Calculated properties

Formula, Space group, System, Theory, Formation energy [eV/atom]
ZrFe3Si2, No. 12, spin-paired calculation, DFT (r2SCAN), -0.24